Computed values

| compound | symmetry | case | theory | electron work function [eV] |
|---|---|---|---|---|
| TbZrB4(10-12) surface | No. 191 | - | r2SCAN | 3.48 |
| ScPt2Si | Cmcm | (110) surface | r2SCAN+rVV10 | 3.17 |